Simulation summary

Q: What does SCAN+rVV10 give for BaCu2AgIn (space group I4mm) (remark: doubtful: it includes the strain energy of another functional's geometry)?
A: The ΔH_mix relative to BaAg3In (I4mm) and BaCu3In (I4mm) is -3.656 meV atom⁻¹.